Computed values

hybrid DFT (HSE06) gives interstitial Fe in 4H-silicon carbide (4H polytype, charge 0, spin 1, about C3v symmetry, nucleus: Si with 4 C at 1.84 to 1.88 Å, 3.67 Å from the atom with the most spin) (remark: the isotropic part lacks core polarization) a principal ²⁹Si hyperfine value (smallest in size) of 7.79 MHz, a principal ²⁹Si hyperfine value (middle in size) of 8.04 MHz and a principal ²⁹Si hyperfine value (largest in size) of 8.04 MHz.
hybrid DFT (HSE06) predicts that Mn at a substitutional site in diamond cubic silicon [Fd-3m] (charge 0, spin 3/2, about C3v symmetry, nucleus: Si with 4 Si at 2.35 to 2.37 Å, 3.84 Å from the atom with the most spin, mean of 6 alike) (remark: may be spin-contaminated; the isotropic part lacks core polarization) has a principal ²⁹Si hyperfine value (smallest in size) of -2.04 MHz, a principal ²⁹Si hyperfine value (middle in size) of -3.41 MHz and a principal ²⁹Si hyperfine value (largest in size) of -3.82 MHz.